At the DFT-r2SCAN level, an O atom (bonded to 3 Ga; 3.38 Å from the defect) at interstitial H (charge +1; as a hydroxyl; nearest metals Ga at 2.4 Å, Zn at 2.6 Å, Ga at 2.6 Å, In at 2.7 Å and In at 2.7 Å) in amorphous InGaZnO4 quenched at 270 K/ps (remark: not checked against measurements; a learned potential made the glass; without the cell's charged background, about 0.2 eV higher per unit of positive charge; with the core hole its sign may differ) shows an O 1s XPS binding energy shift (initial-state approximation) referenced to the mean of all O sites in the defect-free film of -0.01 eV and an initial-state oxygen 1s core-electron binding energy minus that of the same atom without the defect of 0.10 eV. At the DFT-r2SCAN level, an O atom (bonded to 3 In and 1 Ga; to 4 In without the defect; 2.92 Å from the defect) at an O vacancy holding one H (charge +1; as H on metal; the missing O was bonded to 1 In, 1 Ga and 1 Zn; nearest metals Zn at 1.7 Å, In at 2.1 Å, Ga at 2.5 Å, Ga at 3.0 Å and Zn at 3.6 Å) in amorphous multicomponent oxide with In, Ga and Zn cations in a mole ratio of 2:1:1 (remark: not checked against measurements; a learned potential made the glass; includes a lasting rearrangement of the glass; without the cell's charged background, about 0.2 eV higher per unit of positive charge; with the core hole its sign may differ) shows an O 1s XPS binding energy shift (initial-state approximation) referenced to the mean of all O sites in the defect-free film of -0.27 eV and an initial-state oxygen 1s core-electron binding energy minus that of the same atom without the defect of 0.13 eV.